## Al4Se3S (space group P3m1), Pb substituting for Al (site 2 of 4), under +3% of biaxial strain in the (0001) plane, 1 in 16
PBE+D3(BJ) results
unit-cell edge length a: 3.794 Å
unit cell dimension c: 15.92 Å
average of the 4 shortest interatomic distances from the doping site: 2.760 Å
volume change per atom: 0.391 %

## (100)-oriented ordered Mg0.5Zn0.5F2 surface (space group P-42_1m), slab thickness = 4.7 Å
GGA-PBE results
surface energy per unit area: 0.52 J m-2